Within PBEsol ΔSCF on r2SCAN+rVV10 geometries, an O atom (bonded to 2 Si of the surface) of reacted N2O (split into N2 (with no bond to the surface) and O (on Si)) on H–Si(111) (one Si–H bond per top-layer atom) (surface coverage 0.87 nm⁻²) (remark: not checked against measurements; other products may be lower) is found to have a core-level O 1s binding-energy shift (relative to O bonded to N in gaseous N2O) of -5.96 eV.
Within LAK ΔSCF on r2SCAN geometries, a hydroxyl's O at interstitial H (charge -1; with two electrons trapped on metals) in amorphous In-Ga oxide (In:Ga = 3:1) (remark: a learned potential made the glass; without the cell's charged background, about 0.2 eV higher per unit of positive charge; most sites may ionize in a larger cell; some sites aren't minima in HSE06; some sites include a lasting rearrangement of the glass; most sites are probably less stable than at charge +1) is found to have a core-level O 1s binding-energy shift (relative to its element's mean in the defect-free film, mean over 15 sites) of 1.15 eV, a core-level O 1s binding-energy shift (relative to its element's mean in the defect-free film, lowest of 15 sites) of 0.45 eV, a core-level O 1s binding-energy shift (relative to its element's mean in the defect-free film, highest of 15 sites) of 2.09 eV, a core-level O 1s binding-energy shift (relative to its element's mean in the defect-free film, mean over the 6 sites where it's bonded to 2 In) of 0.91 eV and a core-level O 1s binding-energy shift (relative to its element's mean in the defect-free film, mean over the 5 sites where it's bonded to 3 In) of 1.16 eV.
Within r2SCAN ΔSCF, Mg on Al's site next to O on N's site in wurtzite AlN (P63mc) (charge 0, atom: O with 3 Al at 1.89 to 1.91 Å and 1 Mg at 2.08 Å, part of the defect) (remark: such values missed their lab check) is found to have a core-level O 1s binding-energy shift (relative to O on N's site at charge +1) of -0.84 eV, an initial-state part of the O 1s shift (relative to O on N's site at charge +1) of -1.00 eV and a final-state (screening) part of the O 1s shift (relative to O on N's site at charge +1) of 0.16 eV.
Within HSE06 ΔSCF on r2SCAN geometries, a nearest-neighbor Zr$_{Si}$–O$_{i}$ pair in α-quartz SiO$_{2}$ (charge 0, atom: O with 1 O at 1.52 Å and 1 Zr at 2.04 Å, part of the defect) (remark: such values missed their lab check) is found to have a core-level O 1s binding-energy shift (relative to the perfect crystal) of 0.51 eV.
An O atom (bonded to 2 Si at 1.64 to 1.66 Å with an angle of 138°; 2.1 Å into the amorphous SiO2 from the interface) in a stack of model 2 of the SiO$_{2}$/Si$_{3}$N$_{4}$ interface was studied in r2SCAN ΔSCF on HSE06 geometries (remark: atoms' shifts narrowly missed their lab check; one small model of the interface), where its core-level O 1s binding-energy shift (relative to the mean line inside the amorphous SiO2) equals -0.23 eV.
An O atom (bonded to 1 Si at 1.61 Å and 2 Hf at 2.17 to 2.21 Å; 0.5 Å into the amorphous HfO2 from the SiO2/HfO2 interface nearest the channel's lower face) in a stack of HfO2/nitrided SiO2 on Si(001) was studied in HSE06 ΔSCF (remark: atoms' shifts narrowly missed their lab check; one small model of the interface; includes this model's interface dipole), where its core-level O 1s binding-energy shift (relative to the mean line inside the amorphous SiO2 on the channel's upper face) equals -0.16 eV.
The mean line of the regular O atoms inside the amorphous HfO2 in a stack of amorphous HfO2 on amorphous In2O3 was studied in HSE06 ΔSCF (remark: one small model of the interface; includes this model's interface dipole), where its core-level O 1s binding-energy shift (relative to the mean line inside the amorphous In2O3) equals 0.18 eV.
An O atom (bonded to 2 Si at 1.61 to 1.65 Å with an angle of 148°; 2.2 Å from the defect's centre; 1.1 Å into the amorphous SiO2 from the Si0.75Ge0.25/SiO2 interface at the channel's upper face) at an O vacancy (charge 0; at the Si0.75Ge0.25/SiO2 interface at the channel's upper face) in a stack of HfO$_{2}$/SiO$_{2}$ dielectric stack on the (001) surface of Si$_{0.75}$Ge$_{0.25}$ constrained in plane to the Si lattice constant was studied in r2SCAN ΔSCF on HSE06 geometries (remark: atoms' shifts narrowly missed their lab check; one small model of the interface; the alloy is an ordered stand-in), where its core-level O 1s binding-energy shift (relative to the mean line inside the amorphous SiO2 on the channel's upper face without the defect) equals -0.62 eV.
A hydroxyl's O at interstitial H (charge +1) in a-In-Zn-O (cation ratio In:Zn = 1:3) was studied in r2SCAN ΔSCF (remark: a learned potential made the glass; without the cell's charged background, about 0.2 eV higher per unit of positive charge; some sites include a lasting rearrangement of the glass), where its core-level O 1s binding-energy shift (relative to its element's mean in the defect-free film, mean over 15 sites) equals 1.42 eV, its core-level O 1s binding-energy shift (relative to its element's mean in the defect-free film, lowest of 15 sites) equals 0.79 eV, its core-level O 1s binding-energy shift (relative to its element's mean in the defect-free film, highest of 15 sites) equals 2.08 eV, its core-level O 1s binding-energy shift (relative to its element's mean in the defect-free film, mean over the 3 sites where it's bonded to 1 In and 2 Zn) equals 1.58 eV and its core-level O 1s binding-energy shift (relative to its element's mean in the defect-free film, mean over the 9 sites where it's bonded to 3 Zn) equals 1.51 eV.
An O atom (of a hydroxyl; neighbours Ga at 1.93 Å (which has 4 O), Ga at 2.05 Å (5 O), In at 2.57 Å (5 O); H at 0.982 Å; 0.98 Å from the defect) at interstitial H (charge +1; as a hydroxyl; nearest metals Ga at 2.3 Å, Ga at 2.5 Å, In at 3.2 Å, Ga at 3.4 Å and In at 3.5 Å) in amorphous InGaZnO4 (cooled at 270 K/ps) was studied in LAK ΔSCF on r2SCAN geometries (remark: a learned potential made the glass; includes a lasting rearrangement of the glass; without the cell's charged background, about 0.2 eV higher per unit of positive charge), where its core-level O 1s binding-energy shift (relative to its element's mean in the defect-free film) equals 2.60 eV.
An O atom (in Cl2MoO; bonded to Mo, and to Ru of the surface) of the adsorbed product of the step MoO2Cl2 → MoOCl2* + O* on uncovered (0001) face of ruthenium (surface coverage 0.99 nm⁻²) was studied in RPBE ΔSCF on r2SCAN+rVV10 geometries (remark: not checked against measurements; the product may have lower forms), where its core-level O 1s binding-energy shift (relative to O bonded to Mo in gaseous MoO2Cl2, after adding the adsorbate-free surface's work function) equals -3.17 eV.
Within HSE06 ΔSCF, an O atom (bonded to 3 Al at 1.73 to 1.93 Å; 2.2 Å from the defect's centre; 2.3 Å into the amorphous Al2O3 from the interface) at an O vacancy (charge +2; 0.4 Å into the amorphous Al2O3 from the interface) in a stack of non-crystalline Al$_{2}$O$_{3}$ layer over a non-crystalline InGaZnO$_{4}$ underlayer (remark: atoms' shifts narrowly missed their lab check; one small model of the interface; includes a wider rearrangement of the stack; atoms move off their sites; the band offset between the layers probably has the wrong sign) is found to have a core-level O 1s binding-energy shift (relative to the mean line inside the amorphous InGaZnO4 without the defect) of 1.17 eV.
An O atom (neighbours Zn at 2.00 Å (which has 3 O), In at 2.09 Å (5 O), Zn at 2.17 Å (5 O), Zn at 2.19 Å (4 O); 2.9 Å from the defect) at an O vacancy (charge 0; the missing O was bonded to 2 In and 2 Zn; nearest metals In at 1.6 Å, Zn at 1.8 Å, Zn at 2.1 Å, In at 2.3 Å and Ga at 3.7 Å) in amorphous In-Ga-Zn oxide (In:Ga:Zn = 5:1:6) was studied in HSE06 ΔSCF on r2SCAN geometries (remark: not checked against measurements; a learned potential made the glass), where its core-level O 1s binding-energy shift (relative to its element's mean in the defect-free film) equals -0.33 eV.
Within LAK ΔSCF on r2SCAN geometries, an O atom (neighbours Zn at 1.88 Å (which has 3 O), Zn at 1.98 Å (4 O), Zn at 2.07 Å (4 O), In at 2.17 Å (6 O); 3.48 Å from the defect) at an O vacancy holding one H (charge -1; as H on metal; the missing O was bonded to 2 In and 2 Zn; nearest metals In at 1.7 Å, Zn at 1.9 Å, Zn at 2.0 Å, Zn at 2.6 Å and Zn at 3.3 Å) in a-In–Ga–Zn–O with cation ratio In:Ga:Zn = 1:1:2 (remark: not checked against measurements; a learned potential made the glass; it may ionize in a larger cell; metals trap two of the electrons, and in HSE06 such forms are almost never as stable as charge +1; includes a lasting rearrangement of the glass; without the cell's charged background, about 0.2 eV higher per unit of positive charge) is found to have a core-level O 1s binding-energy shift (relative to its element's mean in the defect-free film) of 0.16 eV.
An O atom (neighbours Ga at 1.87 Å (which has 4 O), Zn at 2.19 Å (4 O), In at 2.31 Å (5 O), In at 2.35 Å (5 O); 2.79 Å from the defect) at an O vacancy (charge +2; the missing O was bonded to 3 In and 1 Zn; nearest metals In at 2.4 Å, In at 2.4 Å, In at 2.4 Å, Zn at 2.9 Å and In at 3.2 Å) in amorphous In-Ga-Zn oxide (In:Ga:Zn = 3:1:2) was studied in LAK ΔSCF on r2SCAN geometries (remark: not checked against measurements; a learned potential made the glass; without the cell's charged background, about 0.2 eV higher per unit of positive charge), where its core-level O 1s binding-energy shift (relative to its element's mean in the defect-free film) equals 0.29 eV.
An O atom (neighbours Ga at 1.88 Å (which has 3 O), Ga at 1.93 Å (5 O), Ga at 1.98 Å (5 O), Ga at 2.27 Å (5 O); 2.89 Å from the defect) at interstitial H (charge -1; as H on metal; nearest metals Ga at 1.5 Å, Ga at 2.9 Å, Ga at 2.9 Å, Ga at 3.0 Å and Ga at 3.0 Å) in amorphous Ga2O3 was studied in r2SCAN ΔSCF (remark: not checked against measurements; a learned potential made the glass; usually not the lowest form at this charge; includes a lasting rearrangement of the glass; without the cell's charged background, about 0.2 eV higher per unit of positive charge), where its core-level O 1s binding-energy shift (relative to its element's mean in the defect-free film) equals 0.58 eV.
Within HSE06 ΔSCF on r2SCAN geometries, a nearest-neighbor O$_{N}$–v$_{Si}$ pair in beta-Si$_{3}$N$_{4}$ (charge -3, on the N site with 3 Si at 1.73 Å, atom: O with 2 Si at 1.62 to 1.63 Å, part of the defect) (remark: such values missed their lab check) is found to have a core-level O 1s binding-energy shift (relative to O on N's site at charge +1) of -3.93 eV.
An O atom (neighbours In at 2.07 Å (which has 5 O), In at 2.07 Å (6 O), In at 2.08 Å (6 O)) in a-In-Ga-O (cation ratio In:Ga = 1:1) (pristine, quenched model 2) was studied in r2SCAN ΔSCF (remark: not checked against measurements; a learned potential made the glass), where its core-level O 1s binding-energy shift (relative to its element's mean in the defect-free film) equals -0.52 eV.
Within LAK ΔSCF on r2SCAN geometries, an O atom (neighbours Zn at 2.01 Å (which has 4 O), Zn at 2.03 Å (4 O), In at 2.14 Å (5 O), In at 2.31 Å (4 O); 2.43 Å from the defect) at an O vacancy (charge 0; the missing O was bonded to 3 In and 1 Ga; nearest metals Ga at 1.6 Å, In at 1.9 Å, In at 2.4 Å, In at 2.4 Å and Ga at 3.5 Å) in a-In–Ga–Zn–O with cation ratio In:Ga:Zn = 2:1:2 (remark: not checked against measurements; a learned potential made the glass) is found to have a core-level O 1s binding-energy shift (relative to its element's mean in the defect-free film) of -0.06 eV.
Within PBEsol ΔSCF on r2SCAN geometries, an O atom (bonded to 2 Hf at 1.98 to 2.00 Å and 1 La at 2.21 Å; bonded to the added La; 2.4 Å into the monoclinic HfO2(010) from the electrode's outer plane) at La on Ti's site (0.5 Å outside the electrode's outer plane) in a stack of TiN(001)/m-HfO$_{2}$(010)/TiN(001) stack with 3.7 extra O atoms per nm² (remark: atoms' shifts narrowly missed their lab check; one small model of the interface) is found to have a core-level O 1s binding-energy shift (relative to the same atom without the defect) of 0.03 eV, an initial-state part of the O 1s shift (relative to the same atom without the defect) of -0.39 eV and a final-state (screening) part of the O 1s shift (relative to the same atom without the defect) of 0.42 eV.
An O atom (bonded to H and C; donating an H bond to O) of intact adsorbed acetic acid on Ir(111) with a quarter monolayer of O adsorbed at fcc hollows in a (2×2) pattern (surface coverage 0.98 nm⁻²) was studied in r2SCAN ΔSCF on r2SCAN+rVV10 geometries (remark: not checked against measurements; at best metastable, as a reacted form is lower), where its core-level O 1s binding-energy shift (relative to O bonded to H and C in gaseous AcOH, after adding the adsorbate-free surface's work function) equals -1.25 eV, its initial-state part of the O 1s shift (relative to O bonded to H and C in gaseous AcOH, after adding the adsorbate-free surface's work function) equals 1.33 eV and its final-state (screening) part of the O 1s shift (relative to O bonded to H and C in gaseous AcOH, after adding the adsorbate-free surface's work function) equals -2.58 eV.
Within HSE06 ΔSCF on r2SCAN geometries, an O atom (of a hydroxyl; neighbours Zn at 2.06 Å (which has 4 O), Zn at 2.21 Å (4 O), Zn at 2.30 Å (5 O); H at 0.973 Å; 0.97 Å from the defect) at interstitial H (charge +1; as a hydroxyl; nearest metals Zn at 2.5 Å, Zn at 2.5 Å, Zn at 2.7 Å, Zn at 2.9 Å and Zn at 3.2 Å) in a-Ga-Zn-O (cation ratio Ga:Zn = 1:2) (remark: a learned potential made the glass; includes a lasting rearrangement of the glass; without the cell's charged background, about 0.2 eV higher per unit of positive charge) is found to have a core-level O 1s binding-energy shift (relative to its element's mean in the defect-free film) of 1.05 eV.
Within PBEsol ΔSCF on r2SCAN geometries, a H$_{i}$ center in hexagonal GeO$_{2}$ (charge +1, atom: O with 1 H at 1.00 Å and 2 Ge at 1.88 to 1.90 Å, 1.0 Å from the defect) (remark: such values missed their lab check) is found to have a core-level O 1s binding-energy shift (relative to the perfect crystal) of 2.93 eV.
An O atom (bonded to 1 Si at 1.68 Å and 2 Hf at 2.20 to 2.23 Å; 4.1 Å from the defect's centre; at the interface) at an O vacancy with added 2 H (charge +4; 0.9 Å into the amorphous SiO2 from the interface) in a stack of layer of (001)-oriented m-HfO$_{2}$ with an amorphous SiO$_{2}$ underlayer was studied in HSE06 ΔSCF (remark: atoms' shifts narrowly missed their lab check; one small model of the interface; includes a wider rearrangement of the stack; atoms move off their sites; the passivant doesn't stay bonded at the defect; the defect has rebonded away from its first site), where its core-level O 1s binding-energy shift (relative to the same atom without the defect) equals 3.25 eV.